Computed values

LDA on r²SCAN+rVV10 geometries run on nitrogen substituted on the oxygen site at the 180° domain wall on (010) in ferroelectric Pca2_1 Hf0.5Zr0.5O2, with the tetragonal pattern kept and the polar layers in register, cations ordered in planes that alternate along c, at +1% biaxial strain across the polar axis, charge -1, defect at (0.25, 0.75, 0.25) of the non-polar parent's cell, 3-fold O site, one defect per 53 Å² of wall, wall moving with oxygen staying in its cation tetrahedron (remark: not checked against measurements) finished: barrier for the same area of wall without the defect = 0.138 eV
HSE06 on r²SCAN+rVV10 geometries run on proton sitting on O at the 180° domain wall parallel to (010) in the polar orthorhombic Pca2₁ phase of ZrO2, locally Pbca wall with tetragonal-mode reversal but no polar-layer shift, moving with O going through the metal plane, one q = +1 defect per 54 Å² of wall, located at (0.25, 0.75, 0.25) in the non-polar parent cell, 3-fold O site (remark: not checked against measurements) finished: barrier for the same area of wall without the defect = 0.768 eV
r²SCAN+rVV10 run on a vacancy of Pb paired with a vacancy of O at the 180° domain wall on (100) in tetragonal PbTiO3, with a and b clamped to SrTiO3, charge 0, defect at (0, 0, 0) and (-0.5, -0.5, 0) of the non-polar parent's cell, one defect per 65 Å² of wall, wall moving held flat (remark: not checked against measurements) finished: barrier for the same area of wall without the defect = 0.317 eV
HSE06 on r²SCAN+rVV10 geometries run on nitrogen vacancy located in the (10-10) 180° domain wall of wurtzite-structure AlN, zigzag IDB* kept flat while moving past a defect of charge +1, one per 93 Å² of wall, crystal biaxially strained by +2% in the basal plane (remark: not checked against measurements) finished: barrier for the same area of wall without the defect = 2.491 eV
r²SCAN on r²SCAN+rVV10 geometries run on zinc vacancy located in the (21-30) 180° domain wall of wurtzite-structure ZnO, kinked IDB*, kink spacing 2½ cells, migrating by kink motion, charge state -2, one defect per 89 Å² of wall (remark: not checked against measurements) finished: barrier for the same area of wall without the defect = 0.486 eV
r²SCAN on r²SCAN+rVV10 geometries run on carbon substituted on the oxygen site at the 180° domain wall on (010) in ferroelectric Pca2_1 Hf0.5Zr0.5O2, Pbca-like DW, reversed tetragonal mode, in-register polar layers, c-layered cations, q = -2, O site (CN = 3) at nonpolar parent position (0.25, 0.75, 0.25), ADW = 53 Å² per defect, DW motion via the through-cation-plane O path (remark: not checked against measurements) finished: barrier for the same area of wall without the defect = 0.774 eV
PBEsol on r²SCAN+rVV10 geometries run on O substituting for N at the 180° domain wall on (21-30) in wurtzite AlN, IDB* with kinks every 2½ cells, wall stepping by motion of these kinks, +2% biaxial strain perpendicular to the polar axis, charge state +1, one defect per 82 Å² of wall area (remark: not checked against measurements) finished: barrier for the same area of wall without the defect = 0.752 eV
r²SCAN on r²SCAN+rVV10 geometries run on Mg substituting for Al at the 180° domain wall on (10-10) in wurtzite AlN, zigzag IDB* kept flat while moving past a defect of charge -1, one per 93 Å² of wall, crystal biaxially strained by +2% in the basal plane (remark: not checked against measurements) finished: barrier for the same area of wall without the defect = 2.541 eV